Simulation summary

Crystal & Case & Method & Remark & Result \\
\hline
wurtzite AlN with Be on 2.08% of the cation sites and O on 2.08% of the anion sites & stress-free, one quasi-random Al47BeN47O cell & HSE06 on r²SCAN+rVV10 geometries & this method missed its lab check & theoretical band gap (counting any defect levels) 5.60 eV \\
Sc,Nb-codoped polar orthorhombic HfO$_2$ (Pca2₁) with 12.5% Sc and 12.5% Nb on the cation sites & stress-free, single Hf$_{24}$Sc$_4$Nb$_4$O$_{64}$ special quasirandom structure, lowest-barrier path found without constraints for polarization reversal in 32 formula units & HSE06 on r²SCAN+rVV10 geometries & - & theoretical band gap (at the transition state) 4.54 eV \\
non-polar orthorhombic (Pbcn) HfO2 with Si on 6.25% of the cation sites, with the dopants filling adjacent cation planes in turn, normal to the polar phase's c axis & supercell of Hf$_{30}$Si$_2$O$_{64}$, σ$_{ij}$ = 0 for all components & HSE06 on r²SCAN+rVV10 geometries & not checked against measurements & theoretical band gap (counting any defect levels) 6.04 eV \\
Ga+Nb co-substituted Hf$_{0.5}$Zr$_{0.5}$O$_2$ with the tetragonal P42/nmc structure (cation-site fractions: 12.5% Ga, 12.5% Nb) & σ = 0, single SQS configuration, Hf$_{12}$Zr$_{12}$Ga$_4$Nb$_4$O$_{64}$ & HSE06 & not checked against measurements; the tetragonal cell is distorted, and is tetragonal only on average & theoretical band gap (counting any defect levels) 4.86 eV \\
La–Al co-doped polar o-phase Hf$_{0.5}$Zr$_{0.5}$O$_2$ (Pca2_1) with La on 3.12% and Al on 3.12% of cation sites, compensated by vacancies on 1.56% of O sites & zero pressure, single Hf$_{15}$Zr$_{15}$LaAlO$_{63}$ SQS realization, uniform (no nucleation or domain walls) switching through the tetragonal phase & HSE06 on r²SCAN+rVV10 geometries & the tetragonal structure is distorted & theoretical band gap (at the transition state) 5.25 eV \\
B-doped wurtzite Al$_{0.75}$Sc$_{0.25}$N with B on 4.17% of cation sites & σ = 0, single SQS configuration, Al$_{34}$Sc$_{12}$B$_2$N$_{48}$ & HSE06 & this method missed its lab check & theoretical band gap (counting any defect levels) 4.64 eV \\
Y–Si co-doped polar o-phase HfO$_2$ (Pca2_1) with Y on 12.5% and Si on 6.25% of cation sites, compensated by vacancies on 3.12% of O sites & σ = 0, single SQS configuration, Hf$_{26}$Y$_4$Si$_2$O$_{62}$ & PBEsol & not checked against measurements; the polar phase is strongly distorted & theoretical band gap (counting any defect levels) 3.93 eV \\
α-PbO$_2$-type TiO$_2$ supercell (8 formula units) containing 2 B on the Ti sublattice and 1 oxygen vacancy & stress-free P1 structure, lowest-energy arrangement identified & HSE06 on r²SCAN+rVV10 geometries & not checked against measurements; the α-PbO2-type cell is probably only metastable; the α-PbO2-type cell is partly reconstructed; the α-PbO2-type cell's phonons weren't tested & theoretical band gap 4.02 eV \\
wurtzite AlN with Dy on 4.17% of the cation sites & stress-free, one quasi-random Al46Dy2N48 cell & r2SCAN & the same calculation in HSE06 missed its lab check; 4f levels left out & theoretical band gap (counting any defect levels) 4.62 eV \\
tetragonal P42/nmc Hf$_{0.5}$Zr$_{0.5}$O$_2$ with Sc substituting 6.25% of the cation sites and charge-compensating vacancies on 1.56% of the O sites & epitaxial constraint: polar phase (111), biaxial strain 0%, orientation of lowest energy for this phase, 1 SQS, Hf$_{15}$Zr$_{15}$Sc$_2$O$_{63}$ & r²SCAN+rVV10 & not checked against measurements & theoretical band gap (counting any defect levels) 4.53 eV \\
tetragonal P42/nmc Hf$_{0.5}$Zr$_{0.5}$O$_2$ with Mg substituting 3.12% of the cation sites and charge-compensating vacancies on 1.56% of the O sites & epitaxial constraint: polar phase (001), biaxial strain +1%, orientation of lowest energy for this phase, 1 SQS, Zr$_{16}$Hf$_{15}$MgO$_{63}$ & HSE06 on r²SCAN+rVV10 geometries & not checked against measurements; the tetragonal cell is distorted, and is tetragonal only on average & theoretical band gap (counting any defect levels) 5.59 eV \\
bulk ZnO in the wurtzite structure & mechanically free & HSE06 on r²SCAN+rVV10 geometries & not checked against measurements & theoretical band gap 2.55 eV \\